First-principles data

formula & space group & case & functional & remark & result \\
\hline
amorphous indium zinc oxide with an atomic In:Zn ratio of 1:3 & - & O atom (bonded to 1 In and 3 Zn; 2.47 Å from the defect) at an O vacancy (charge +2; the missing O was bonded to 1 In and 3 Zn; nearest metals Zn at 2.1 Å, In at 2.2 Å, Zn at 2.3 Å, Zn at 2.4 Å and In at 3.4 Å) & LAK on r²SCAN geometries & such values missed their lab check; a learned potential made the glass; includes a lasting rearrangement of the glass & ¹⁷O quadrupole coupling constant (C_Q) 5.22 MHz \\
midpoint structure between the AbbA BccB and AbbA CaaC registries of R-stacked bilayer InSe & - & sites lettered from the bottom, anions in capitals, in an applied vertical field D/ε0, positive upward, atoms held fixed & rev-vdW-DF2 & not checked against measurements & energy relative to AbbA BccB stacking at -2 V/nm 19.85 meV per unit cell; energy relative to AbbA BccB stacking at -1 V/nm 19.85 meV per unit cell; energy relative to AbbA BccB stacking at -0.4 V/nm 19.83 meV per unit cell; energy relative to AbbA BccB stacking at 0 V/nm 19.81 meV per unit cell; energy relative to AbbA BccB stacking at 0.4 V/nm 19.77 meV per unit cell; energy relative to AbbA BccB stacking at 1 V/nm 19.71 meV per unit cell \\
excess Ru atom in non-crystalline Ta4N5 & - & relaxed from the largest voids, mean over sites & PBEsol on r²SCAN geometries & the same calculation in r2SCAN missed its lab check; a learned potential made the glass; the glass settled further at some sites; single hops understate the barrier to diffusion & activation energy of the lowest-barrier elementary jump 1.10 eV; solution energy at the easiest hop's saddle against bulk Ru 1.86 eV \\
In-Ga-Zn oxide (amorphous, 1:3:2 metal atomic ratio) & - & O atom (bonded to 3 Ga; 2.75 Å from the defect) at an O vacancy holding two H (charge +2; as one H on metal and a hydroxyl; the missing O was bonded to 2 Ga and 1 Zn; nearest metals Ga at 1.7 Å, Zn at 1.9 Å, Ga at 2.5 Å, Ga at 3.1 Å and In at 3.5 Å) & r²SCAN & such values missed their lab check; a learned potential made the glass & ¹⁷O quadrupole coupling constant (C_Q) 5.55 MHz; quadrupole asymmetry parameter η 0.14 \\
α-quartz SiO2 & P3221 & As on Si's site next to N on O's site, charge -1, spin 1/2, about C1 symmetry, nucleus: O with 1 Si at 1.61 Å and 1 As at 1.80 Å, 1.8 Å from the atom with the most spin & PBEsol on HSE06 geometries & this charge is never the stable one & isotropic part of the ¹⁷O hyperfine tensor -63.9 MHz; anisotropic part b of the ¹⁷O hyperfine interaction (A∥ = a_iso + 2b) -4.67 MHz; ¹⁷O quadrupolar coupling constant C_Q -6.83 MHz; Voronoi atomic spin population ρ 0.034 electrons \\
silver cluster (n = 6) on a monolayer WS2 support & - & lowest form found, unreacted with the surface & r²SCAN+rVV10 & this method missed its lab check; the program warned about an electronic state & reaction energy for cluster(N) → cluster(N−1) + isolated adatom, all adsorbed 2.09 eV \\
Ge (Fd-3m) doped with 1.85 at.% substitutional Al (8.1×10²⁰ cm⁻³) & - & periodic array of neutral dopants, at the undoped r2SCAN lattice, no spin-orbit coupling, conduction band edge taken at L & r²SCAN & not checked against measurements & number of valence-band holes per acceptor 1 \\
CH2C(CH2)CH2O adsorbed on Ru(10-15) & - & - & RPBE//rev-vdW-DF2 & the same calculation in rev-vdW-DF2 missed its lab check & formation energy relative to CH4(g), H2O(g) and H2(g) 4.11 eV \\